We ran r2SCAN+D3(BJ) on a 2D sheet of MgTe in R-3m, No. 166 (1 layer) and found that its CBM depth below vacuum is 2.8 eV.
We ran vdW-DF2 on P_S in CdHgC4N4S4 in I-4, No. 82 (8.33% P) and found that its net magnetic moment of the simulation cell (spin only) is 1 Bohr magnetons and its largest local spin magnetic moment μ_spin is 0.348 Bohr magnetons.
When the (11-20) face of RbKZn2P2 in P-3m1, No. 164 (8.1 Å film) is calculated with GGA-PBEsol, the γ_surf is 0.5 J/m².
We ran r²SCAN on V_As^{×} (site 2 of 2) in Ga2Al2PAs3 in Pmm2, No. 25 (32-atom cell, from the pure elements) and found that its E_f is 4.2 eV.
We ran PBEsol+DMFT on IrCoGe2 in Fm-3m, No. 225 and found that its largest local d moment surviving at long times in the paramagnet is 0.894 Bohr magnetons, its largest instantaneous d-shell magnetic moment is 1.539 Bohr magnetons and its mass enhancement factor is 2.343.
When Ge_B (site 1 of 2) in Fe2B2O5 in P-1, No. 2 (1 in 8) is calculated with GGA-PBEsol, the mean density of states in a window of roughly ±0.4 eV centred on EF is 0.300 states/eV per atom, the spin polarization near the Fermi level is -96.02 %, the net magnetic moment of the simulation cell (spin only) is 33 Bohr magnetons and the largest local spin magnetic moment μ_spin is 3.534 Bohr magnetons.
We ran r²SCAN on Rh_La^{×} in LaRhCuZn in R3m, No. 160 (32-atom cell, from the pure elements) and found that its E_f is 3.2 eV.
We ran LDA on V_Al^{×} in InAlBSb3 in Imm2, No. 44 (30-atom cell) and found that its mean density of states in a window of roughly ±0.4 eV centred on EF is 0.258 states/eV per atom.
When P_Se in 2H-NbSe2 (1 in 16) is calculated with rev-vdW-DF2 (remark: doubtful: the cells may differ in a second way, such as a distortion that only some of them made, so their differences needn't come from the stated change), the mean density of states in a window of roughly ±0.4 eV centred on EF is 0.611 states/eV per atom.
We ran vdW-DF3-opt1 on V_P^{×} (next to 1 Al and 3 In) in InAl3P3As in R3m, No. 160 (32-atom cell, from the pure elements) (remark: doubtful) and found that its E_f is 2.3 eV.
When the (1 0 0) face of Ir3RhAl4 in I4/mmm, No. 139 (8.4 Å film) is calculated with HSE, the E_vac − EF is 5.1 eV.
We ran GW (G0W0 from r2SCAN) on a neutral Se vacancy (site 3 of 5) in Cd3Zn3SSe5 in P3m1 (36-atom cell) (remark: doubtful) and found that its computed widest DOS gap near the Fermi level EF is 1.933 eV.